{"formula": "RhCo₃Pt₂", "sg": "P2/m, #10", "xc": "DFT (r2SCAN)", "magnetization M [μB/atom]": 1.37}
{"formula": "Ba2Zn2Al", "sg": "Immm", "xc": "PET-MAD-S 1.6 (machine-learned potential)", "Hill shear modulus [GPa]": 13.06, "Young's modulus (Voigt–Reuss–Hill average) [GPa]": 33.79, "Poisson's ratio (Hill)": 0.294, "polycrystalline P-wave velocity [km s⁻¹]": 3.060, "transverse wave speed c_T in a polycrystalline solid [km s⁻¹]": 1.653, "Debye temperature from elastic constants [K]": 176.7}
{"formula": "Cs₂VI₃F", "sg": "Immm, #71", "xc": "PET-OMat-S (machine-learned potential)", "cell volume per atom [Å3/atom]": 38.7}
{"formula": "Cu₄Hg₂SiGeS₈", "sg": "Pm, #6", "case": "-0.5% uniaxial strain parallel to [100]", "xc": "DFT (r2SCAN)", "E(ε) − E(0) [meV atom⁻¹]": 0.190, "stress along the uniaxial loading direction (positive for tension) [GPa]": -0.617}
{"formula": "GaAlPAs", "sg": "R3m", "xc": "DFT-PBEsol", "calculated E_g (direct) [eV]": 1.158}
{"formula": "BaPb2MgO", "sg": "P4/mmm", "xc": "MACE-MPA-0 (machine-learned potential)", "stiffness matrix element C44 [GPa]": 17.27, "Poisson's ratio (Hill)": 0.308, "polycrystalline P-wave velocity [km s⁻¹]": 3.189, "transverse wave speed c_T in a polycrystalline solid [km s⁻¹]": 1.680, "Debye temperature from elastic constants [K]": 184.8}
{"formula": "Cu₂SiS₃", "sg": "Cmc2₁, #36", "xc": "r²SCAN+rVV10", "cell volume per atom [Å3/atom]": 17.2}
{"formula": "Zr8CoNi3", "sg": "P422", "xc": "PET-OMat-S (machine-learned potential)", "Hill shear modulus [GPa]": 20.83, "Young's modulus (Voigt–Reuss–Hill average) [GPa]": 58.72, "highest Gamma-point phonon wavenumber of the calculated cell [cm^-1]": 205.1, "mixing enthalpy with respect to I4/mcm Zr₂Co and I4/mcm Zr₂Ni [meV atom⁻¹]": 1.819, "Poisson's ratio (Hill)": 0.409, "polycrystalline P-wave velocity [km s⁻¹]": 4.331}
{"formula": "Ba3Sc4O9", "sg": "R-3m", "xc": "DFT (LDA)", "remark": "doubtful", "electron effective mass [m_e]": 1.64}
{"formula": "InGa₄As₄Sb", "sg": "Imm2, #44", "xc": "TASK", "electron effective mass [m_e]": 0.05}
{"formula": "GeNb₃C₃Sn", "sg": "Pmm2, #25", "xc": "hybrid DFT (HSE06)", "calculated E_g [eV]": 0.00}
{"formula": "Ca₂PbBr₆", "sg": "C2/m, #12", "case": "+2.4% equibiaxial strain in (001), other strain components zero", "xc": "evGW0@PBEsol", "calculated E_g (direct) [eV]": 5.132}
{"formula": "Ta2Hf2Ru", "sg": "I4/mmm", "xc": "DFT-PBEsol", "softest optical mode frequency at q = 0 (negative if unstable) [cm^-1]": 80.70, "phonon-induced electrical resistivity parallel to the basal plane at room temperature [micro-ohm cm]": 37.52, "c-axis ρ_e-ph at room temperature [micro-ohm cm]": 134.0, "electron-phonon mass enhancement parameter λ": 1.050, "electronic mean free path at room temperature [nm]": 1.998}
{"formula": "Na2CuAs", "sg": "Cmcm", "case": "-2% uniaxial strain along [001]", "xc": "DFT-PBEsol", "softest optical mode frequency at q = 0 (negative if unstable) [cm^-1]": 91.70}
{"formula": "CaScCu₂Al₂", "sg": "P-3m1, #164", "xc": "DFT (r2SCAN)", "formation enthalpy [eV per atom]": -0.38}
{"formula": "Cs₂Na₃AgF₆", "sg": "C2, #5", "xc": "DFT (r2SCAN)", "mass per unit volume [g/cm3]": 4.335, "avg. NN distance r_NN [Å]": 2.369, "lattice parameter a [Å]": 6.049, "lattice parameter b [Å]": 11.79, "c-axis lattice parameter [Å]": 6.055, "angle β between the conventional lattice vectors a and c [°]": 98.93}